Calculated properties

1. the gas-phase reaction BBr2 → BBr + Br: PBE0-D3(BJ) B-Br bond distance to the departing ligand in the reactant complex 1.876 angstrom, cumulative Wiberg-Mayer bond order of the leaving ligand to the remaining fragment 1.39, relaxed force constant of the cleaved bond, before cleavage 297 N/m, Bader charge of the leaving ligand in the reactant -0.59 e, bond snapping energy (electronic, unrelaxed fragments) 317 kJ mol⁻¹